r2SCAN+U run on Ni3(BO3)2 (Pnnm) finished: energy separation to the next valence band of the same spin = 0.02 eV
r2SCAN+U run on monoclinic AcCoO4Rb (P21/m) finished: energy separation to the next valence band of the same spin = 0.01 eV
r2SCAN+U run on BiCrGeO6 (P42nm) finished: energy separation to the next valence band of the same spin = 0.32 eV
r2SCAN+rVV10 run on monoclinic Ce2Cs2PaSe6 (C2/m) finished: energy separation to the next valence band of the same spin = 1.80 eV, energy spacing ΔE between the α- and β-spin valence-band tops = 0.21 eV
r2SCAN+U run on triclinic BCrLiO3 (P-1) finished: energy separation to the next valence band of the same spin = 0.01 eV
r2SCAN run on Li3Cd2RuO6 (C2/m) finished: energy separation to the next valence band of the same spin = 0.14 eV
r2SCAN run on monoclinic Ag3O8P2 (P21/c) finished: energy separation to the next valence band of the same spin = 0.00 eV
r2SCAN+rVV10 run on trigonal Cl9Cs3Mg2Pu (P-3m1) finished: energy separation to the next valence band of the same spin = 0.00 eV
r2SCAN run on Pb2CuUS5 (Cmc21) finished: energy separation to the next valence band of the same spin = 0.13 eV
r2SCAN run on tetragonal BaCu4O16SrV4 (I-42d) finished: energy separation to the next valence band of the same spin = 0.00 eV
r2SCAN+U run on rutile NiF2 (P42/mnm) finished: energy separation to the next valence band of the same spin = 0.07 eV
r2SCAN+rVV10 run on rhombohedral CePu3Rb4S8 (R-3m) finished: energy separation to the next valence band of the same spin = 0.49 eV, energy spacing ΔE between the α- and β-spin valence-band tops = 2.18 eV